r2SCAN meta-GGA predicts that Ag2BeGeO4 [I-4] has a largest longitudinal e of 0.32 C/m², a largest longitudinal d of 5.0 pC/N, a largest shear d of 10.4 pC/N, a size of hydrostatic d of 0.0 pC/N, a largest longitudinal g of 52.9 mV m/N and a largest thickness coupling k2 of 0.6 %.
r2SCAN+rVV10 and r2SCAN predicts that BaAg2SnSe4 [I222] has a largest longitudinal e of 0.12 C/m², a largest longitudinal d of 3.6 pC/N, a largest shear d of 8.4 pC/N, a size of hydrostatic d of 0.0 pC/N, a largest longitudinal g of 32.1 mV m/N and a largest thickness coupling k2 of 0.2 %.
r2SCAN meta-GGA predicts that Mg2ZnAs2 [P3m1] has a largest longitudinal e of 1.67 C/m², a largest longitudinal d of 19.8 pC/N, a largest shear d of 35.0 pC/N, a size of hydrostatic d of 7.0 pC/N, a largest longitudinal g of 71.5 mV m/N and a largest thickness coupling k2 of 10.0 %.
r2SCAN and PBEsol+U predicts that AgAuCr2Se4 [P-6m2] has a largest longitudinal e of 0.03 C/m², a largest longitudinal d of 0.6 pC/N, a largest shear d of 1.1 pC/N, a size of hydrostatic d of 0.0 pC/N, a largest longitudinal g of 4.9 mV m/N and a largest thickness coupling k2 of 0.0 %.
r2SCAN+rVV10 and r2SCAN gives C11H10Cl2N4OZn [Fdd2] a largest longitudinal e of 0.12 C/m², a size of hydrostatic d of 3.8 pC/N, a largest thickness coupling k2 of 1.5 %, a largest shear thickness coupling k2 of 5.8 %, a largest clamped film e31f of 0.13 C/m² and a largest harvesting figure of 0.43 GPa.
r2SCAN+U and HSE06 predicts that ZnMnSnO4 [P4122] has a largest longitudinal e of 0.00 C/m², a largest longitudinal d of 0.0 pC/N, a largest shear d of 1.4 pC/N, a size of hydrostatic d of 0.0 pC/N, a largest longitudinal g of 0.0 mV m/N and a largest thickness coupling k2 of 0.0 %.
r2SCAN+rVV10 and r2SCAN gives CdZn3Se4 [P-4m2] a largest longitudinal e of 0.13 C/m², a largest longitudinal d of 2.0 pC/N, a largest shear d of 4.1 pC/N, a size of hydrostatic d of 0.0 pC/N, a largest longitudinal g of 23.8 mV m/N and a largest thickness coupling k2 of 0.2 %.
r2SCAN meta-GGA gives Sr4O(SeO3)Se2 [Pm] a largest longitudinal e of 0.45 C/m², a largest longitudinal d of 23.5 pC/N, a largest shear d of 35.6 pC/N, a size of hydrostatic d of 2.5 pC/N, a largest longitudinal g of 170 mV m/N and a largest thickness coupling k2 of 2.7 %.
r2SCAN+rVV10 and r2SCAN gives Bi2Sb2Te3Se3 [R3m] a largest longitudinal e of 0.44 C/m², a largest longitudinal d of 14.5 pC/N, a largest shear d of 24.8 pC/N, a size of hydrostatic d of 11.0 pC/N, a largest longitudinal g of 78.8 mV m/N and a largest thickness coupling k2 of 2.9 %.
r2SCAN+rVV10 and r2SCAN gives CuInSe2 [I-42m] a largest longitudinal e of 0.01 C/m², a size of hydrostatic d of 0.0 pC/N, a largest thickness coupling k2 of 0.0 %, a largest shear thickness coupling k2 of 0.2 %, a largest clamped film e31f of 0.05 C/m² and a largest harvesting figure of 0.03 GPa.
r2SCAN+rVV10 and r2SCAN gives ZnInAsSe [R3m] a largest longitudinal e of 0.07 C/m², a largest longitudinal d of 0.8 pC/N, a largest shear d of 1.5 pC/N, a size of hydrostatic d of 0.7 pC/N, a largest longitudinal g of 7.3 mV m/N and a largest thickness coupling k2 of 0.0 %.
r2SCAN meta-GGA gives Lu7YO12 [I212121] a largest longitudinal e of 0.02 C/m², a largest longitudinal d of 0.1 pC/N, a largest shear d of 0.4 pC/N, a size of hydrostatic d of 0.0 pC/N, a largest longitudinal g of 1.2 mV m/N and a largest thickness coupling k2 of 0.0 %.
r2SCAN meta-GGA predicts that Mg3Ga2S6 [R3] has a largest longitudinal e of 0.23 C/m², a largest longitudinal d of 5.5 pC/N, a largest shear d of 10.2 pC/N, a size of hydrostatic d of 1.5 pC/N, a largest longitudinal g of 80.8 mV m/N and a largest thickness coupling k2 of 1.1 %.
r2SCAN meta-GGA predicts that CuAlSeS [I212121] has a largest longitudinal e of 0.10 C/m², a largest longitudinal d of 1.0 pC/N, a largest shear d of 1.9 pC/N, a size of hydrostatic d of 0.0 pC/N, a largest longitudinal g of 13.9 mV m/N and a largest thickness coupling k2 of 0.1 %.
r2SCAN+rVV10 and HSE06 gives NbP2S6 [P1] a largest longitudinal e of 0.29 C/m², a largest longitudinal d of 7.4 pC/N, a largest shear d of 15.3 pC/N, a size of hydrostatic d of 2.4 pC/N, a largest longitudinal g of 50.4 mV m/N and a largest thickness coupling k2 of 0.8 %.
r2SCAN meta-GGA predicts that GaVO4 [I-4] has a largest longitudinal e of 0.26 C/m², a size of hydrostatic d of 0.0 pC/N, a largest thickness coupling k2 of 5.7 %, a largest shear thickness coupling k2 of 10.7 %, a largest clamped film e31f of 0.41 C/m² and a largest harvesting figure of 3.4 GPa.
r2SCAN meta-GGA predicts that Be2TeSe [I-42d] has a largest longitudinal e of 0.31 C/m², a largest longitudinal d of 2.5 pC/N, a largest shear d of 4.4 pC/N, a size of hydrostatic d of 0.0 pC/N, a largest longitudinal g of 35.3 mV m/N and a largest thickness coupling k2 of 0.9 %.
r2SCAN and PBEsol+U predicts that FeGa2Se4 [P-42m] has a largest longitudinal e of 0.03 C/m², a largest longitudinal d of 0.3 pC/N, a largest shear d of 2.5 pC/N, a size of hydrostatic d of 0.0 pC/N, a largest longitudinal g of 2.9 mV m/N and a largest thickness coupling k2 of 0.0 %.
r2SCAN meta-GGA predicts that MoN2 [P-6m2] has a largest longitudinal e of 0.91 C/m², a largest longitudinal d of 2.5 pC/N, a largest shear d of 5.0 pC/N, a size of hydrostatic d of 0.0 pC/N, a largest longitudinal g of 17.3 mV m/N and a largest thickness coupling k2 of 1.1 %.
r2SCAN+rVV10 and r2SCAN gives Ga2TeS2 [I41md] a largest longitudinal e of 0.10 C/m², a largest longitudinal d of 2.6 pC/N, a largest shear d of 3.5 pC/N, a size of hydrostatic d of 0.8 pC/N, a largest longitudinal g of 39.5 mV m/N and a largest thickness coupling k2 of 0.3 %.
r2SCAN meta-GGA predicts that TaMnCoAl [F-43m] has a largest longitudinal e of 0.69 C/m², a largest longitudinal d of 2.3 pC/N, a largest shear d of 4.0 pC/N, a size of hydrostatic d of 0.0 pC/N, a largest longitudinal g of 4.8 mV m/N and a largest thickness coupling k2 of 0.2 %.
r2SCAN+U and HSE06 gives TiV3O8 [Cc] a largest longitudinal e of 0.44 C/m², a largest longitudinal d of 2.9 pC/N, a largest shear d of 4.0 pC/N, a size of hydrostatic d of 1.1 pC/N, a largest longitudinal g of 16.1 mV m/N and a largest thickness coupling k2 of 0.4 %.
r2SCAN meta-GGA gives Ba5Ir2O9 [P321] a largest longitudinal e of 0.04 C/m², a largest longitudinal d of 0.6 pC/N, a largest shear d of 1.2 pC/N, a size of hydrostatic d of 0.0 pC/N, a largest longitudinal g of 3.9 mV m/N and a largest thickness coupling k2 of 0.0 %.
r2SCAN meta-GGA predicts that Sc3InS6 [R3] has a largest longitudinal e of 0.21 C/m², a largest longitudinal d of 2.6 pC/N, a largest shear d of 4.5 pC/N, a size of hydrostatic d of 1.1 pC/N, a largest longitudinal g of 14.5 mV m/N and a largest thickness coupling k2 of 0.2 %.